Calculated properties

## ordered Ge₀.₂₅Si₀.₇₅ (Pmn2₁), +0.75% biaxial strain parallel to (001)
PBEsol results
V/N: 20.8 A^3/atom

## cubic CsPbF₃
PBE results
hole eff. mass (directional harmonic avg.): 0.332 m0

## CdMn₂Te₃ (P3̄m1)
r2SCAN results
density of electronic states g(E) within roughly 0.4 eV on either side of the Fermi level: 0.081 states/eV per atom
maximum atom-resolved spin moment: 4.355 μB

## LiNbO₃ (C2/m), +1.6% [100] uniaxial strain
PBEsol results
elastic strain energy: 1.222 meV/atom
uniaxial normal stress (compression negative): 2.461 GPa